Simulation summary

With r2SCAN+rVV10, we obtain for the band of the O-H stretch of weakly hydrogen-bonded OH bonded to Hf and Si (one mode per cell) at the reacting site after the step O-HfBr3* + H2S → O-HfBr2(SH)* + HBr (earlier: HfBr4 binds at O-H and loses Br as HBr) on SiO₂(101) (α-cristobalite, 4.9 single silanols/nm²) (1.6 nm² cell) (remark: not checked against measurements; the product may have lower forms) an infrared band strength per cell for out-of-plane polarisation of 0.2 km/mol.